formula	symmetry	system	functional	remark	result
ZrN	Fm-3m	solute Mo atoms, chemical-potential range limited by precipitation of the pure elements or by vacancies forming spontaneously, without other compounds as competing phases	optB86b-vdW on r²SCAN geometries	not checked against measurements	activation energy for interstitial diffusion at equilibrium under Zr-rich conditions, referenced to the most stable site 8.34 eV; activation energy for interstitial diffusion at equilibrium under N-rich conditions, referenced to the most stable site 11.16 eV
Ti2N	P42/mnm	solute Ru atoms, chemical-potential range limited by precipitation of the pure elements or by vacancies forming spontaneously, without other compounds as competing phases	DFT-r2SCAN	not checked against measurements; a lower, disordered structure isn't counted; this route is in doubt	activation energy for interstitial diffusion at equilibrium under Ti-rich conditions, referenced to the most stable site 2.62 eV; activation energy for interstitial diffusion at equilibrium under N-rich conditions, referenced to the most stable site 4.82 eV
Ta2C	P-3m1	solute Mo atoms, chemical-potential range limited by precipitation of the pure elements or by vacancies forming spontaneously, without other compounds as competing phases	PBEsol on r²SCAN geometries	not checked against measurements	activation energy for interstitial diffusion at equilibrium under Ta-rich conditions, referenced to the most stable site 9.31 eV; activation energy for interstitial diffusion at equilibrium under C-rich conditions, referenced to the most stable site 10.31 eV
CoSi2	Fm-3m	solute Ru atoms, chemical-potential range limited by precipitation of the pure elements or by vacancies forming spontaneously, without other compounds as competing phases	DFT-r2SCAN	not checked against measurements	activation energy for interstitial diffusion at equilibrium under Co-rich conditions, referenced to the most stable site 2.60 eV; activation energy for interstitial diffusion at equilibrium under Si-rich conditions, referenced to the most stable site 2.71 eV